1. Cu2SiTe3 (Cc, no. 9): r²SCAN electron-phonon coupling λ with 0.05 holes per atom in r2SCAN 0.146, logarithmic mean energy of the phonons that couple with 0.05 holes per atom in r2SCAN 10.8 meV, superconducting temperature by anisotropic theory with 0.05 holes per atom in r2SCAN 0.0 K, superconducting temperature with 0.05 holes per atom in r2SCAN 0.0 K
2. orthorhombic palladium diselenide: r²SCAN electron-phonon coupling λ with 0.05 holes per atom in r2SCAN 0.148, logarithmic mean energy of the phonons that couple with 0.05 holes per atom in r2SCAN 4.8 meV, superconducting temperature by anisotropic theory with 0.05 holes per atom in r2SCAN 0.0 K, superconducting temperature with 0.05 holes per atom in r2SCAN 0.0 K
3. GaGeSe (R-3m, no. 166): r²SCAN electron-phonon coupling λ with 0.05 holes per atom in r2SCAN 0.336, logarithmic mean energy of the phonons that couple with 0.05 holes per atom in r2SCAN 13.9 meV, superconducting temperature by anisotropic theory with 0.05 holes per atom in r2SCAN 0.6 K, superconducting temperature with 0.05 holes per atom in r2SCAN 0.2 K
4. ordered InAs0.75P0.25 (Pmm2, no. 25): r²SCAN electron-phonon coupling λ with 0.05 holes per atom in r2SCAN 0.185, logarithmic mean energy of the phonons that couple with 0.05 holes per atom in r2SCAN 12.5 meV, superconducting temperature by anisotropic theory with 0.05 holes per atom in r2SCAN 0.0 K, superconducting temperature with 0.05 holes per atom in r2SCAN 0.0 K
5. Hg2PbSiP4 (I-4, no. 82): r²SCAN electron-phonon coupling λ with 0.05 holes per atom in r2SCAN 0.353, logarithmic mean energy of the phonons that couple with 0.05 holes per atom in r2SCAN 13.2 meV, superconducting temperature by anisotropic theory with 0.05 holes per atom in r2SCAN 0.2 K, superconducting temperature with 0.05 holes per atom in r2SCAN 0.2 K
6. AlTe (aluminium monotelluride) (R3m, no. 160): r²SCAN electron-phonon coupling λ with 0.05 holes per atom in r2SCAN 0.212, logarithmic mean energy of the phonons that couple with 0.05 holes per atom in r2SCAN 11.2 meV, superconducting temperature by anisotropic theory with 0.05 holes per atom in r2SCAN 0.0 K, superconducting temperature with 0.05 holes per atom in r2SCAN 0.0 K
7. InSe2 (C2/m, no. 12): r²SCAN electron-phonon coupling λ with 0.05 holes per atom in r2SCAN 0.264, logarithmic mean energy of the phonons that couple with 0.05 holes per atom in r2SCAN 8.5 meV, superconducting temperature by anisotropic theory with 0.05 holes per atom in r2SCAN 0.0 K, superconducting temperature with 0.05 holes per atom in r2SCAN 0.0 K
8. sulvanite-type Cu3NbTe4: r²SCAN electron-phonon coupling λ with 0.05 holes per atom in r2SCAN 0.216, logarithmic mean energy of the phonons that couple with 0.05 holes per atom in r2SCAN 11.5 meV, superconducting temperature by anisotropic theory with 0.05 holes per atom in r2SCAN 0.0 K, superconducting temperature with 0.05 holes per atom in r2SCAN 0.0 K
9. Ba2Cu2ZrS5 (C2/m, no. 12): r²SCAN electron-phonon coupling λ with 0.05 holes per atom in r2SCAN 0.232, logarithmic mean energy of the phonons that couple with 0.05 holes per atom in r2SCAN 13.2 meV, superconducting temperature by anisotropic theory with 0.05 holes per atom in r2SCAN 0.0 K, superconducting temperature with 0.05 holes per atom in r2SCAN 0.0 K
10. Li2SnSe3 (Cc, no. 9): r²SCAN electron-phonon coupling λ with 0.05 holes per atom in r2SCAN 0.556, logarithmic mean energy of the phonons that couple with 0.05 holes per atom in r2SCAN 5.6 meV, superconducting temperature by anisotropic theory with 0.05 holes per atom in r2SCAN 0.9 K, superconducting temperature with 0.05 holes per atom in r2SCAN 0.8 K